DFT-r2SCAN predicts that Sr5Mg4In4 (I4/m) has a mean Bader basin volume (Sr) of 25.5 Å³, a mean Bader basin volume (Mg) of 13.4 Å³ and a mean Bader basin volume (In) of 58.8 Å³.
DFT-r2SCAN predicts that La6CuIn2 (P-62m) has a log moment slope with log volume of 3.72 and a hydrostatic bulk modulus of 34.7 GPa.
DFT-r2SCAN predicts that intermetallic La3Ni7Ru2 (R-3m, #166) has an electrons per atom (filled shells, La 5d) of 2.5, a band centre from the Fermi level (filled shells, La 5d) of -2.85 eV, an electrons per atom (filled shells, La 4f) of 0.3, a band centre from the Fermi level (filled shells, La 4f) of -1.85 eV, an electrons per atom (filled shells, Ni 3d) of 8.8 and a band centre from the Fermi level (filled shells, Ni 3d) of -1.93 eV.
DFT-r2SCAN predicts that intermetallic Ni8Rh (I4/mmm, #139) has a calculated band gap of 0.0 eV.
DFT-r2SCAN gives intermetallic Ca2Au2In3Ga (Cm, #8) an elastic constant (C46) of -0.2 GPa.
r²SCAN+rVV10 predicts that Ca2SnTe3 (calcium tin telluride) (P-3m1, #164) has an elastic constant (C11) of 74.9 GPa, an elastic constant (C12) of 20.9 GPa, an elastic constant (C13) of 31.2 GPa, an elastic constant (C33) of 69.0 GPa, an elastic constant (C44) of 37.7 GPa and an elastic constant (C14) of 13.7 GPa.
DFT-r2SCAN gives Eu2Os3B5 (europium osmium boride) (C2, #5) a shear modulus of 73.1 GPa, a Young's modulus of 191 GPa, a Poisson ratio of 0.31, a density of 10.8 g/cm³, a hydrostatic bulk modulus of 158 GPa and a universal anisotropy index of 1.8.
DFT-r2SCAN predicts that YNiPt (Imma) has a mean Bader basin volume (Y) of 14.4 Å³, a mean Bader basin volume (Ni) of 14.3 Å³ and a mean Bader basin volume (Pt) of 21.9 Å³.
DFT-r2SCAN gives intermetallic Fe2CuGa (I4/mmm, #139) an elastic constant (C11) of 201 GPa, an elastic constant (C12) of 188 GPa, an elastic constant (C13) of 102 GPa, an elastic constant (C33) of 226 GPa, an elastic constant (C44) of 83.5 GPa and an elastic constant (C66) of 155 GPa.
r²SCAN+rVV10 shifted to the HSE06 gap predicts that Ba3SbP (P21/c) has a calculated onset above band gap of 0.15 eV, an onset of direct absorption at 10 per μm of 1.82 eV, a direct absorption at 589 nm of 28 per μm and an efficiency of an ideal solar cell 0.5 μm thick by direct absorption of 28.5 %.
DFT-r2SCAN predicts that intermetallic Co3Ni12Pt (P4/mmm, #123) has a states at the Fermi level per eV per atom of its element (Co 3d) of 1.05, a states at the Fermi level per eV per atom of its element (Ni 3d) of 1.02 and a states at the Fermi level per eV per atom of its element (Pt 5d) of 0.53.
DFT-r2SCAN gives HfNbN (hafnium niobium nitride) (P4/nmm, #129) a volume of 14 Å³ per atom.